slab model of the monoclinic HfO₂ (001) surface (P21/c, free-standing, 6 cation layers), biaxial strain ε = +3%, bare surfaces
functional: r²SCAN+rVV10
remark: the same calculation in HSE06 missed its lab check; the k-mesh can miss a band edge
ionisation energy (from the bulk band edge, mean of both faces): 7.55 eV

slab model of the tetragonal ZrO₂ (001) surface (P42/nmc, free-standing, 5 cation layers), pristine surface, indexed using lattice parameters 3.6, 3.6 and 5.2 Å
functional: HSE06 on r²SCAN+rVV10 geometries
remark: not checked against measurements; the k-mesh can miss a band edge
ionisation energy (mean of both faces): 8.32 eV
electron affinity (mean of both faces): 3.31 eV
calculated band gap (counting any surface states): 5.02 eV

slab model of the tetragonal Hf₀.₅Zr₀.₅O₂ (110) surface (P42/nmc, free-standing, 6 cation layers), indexed on a 3.6 × 3.6 × 5.2 Å cell, Hf and Zr in alternate planes, in-plane lattice relaxed, with areas as cut, bare
functional: r²SCAN+rVV10
remark: not checked against measurements; the k-mesh can miss a band edge
ionisation energy (mean of both faces): 7.66 eV
electron affinity (mean of both faces): 3.71 eV
calculated band gap (counting any surface states): 3.95 eV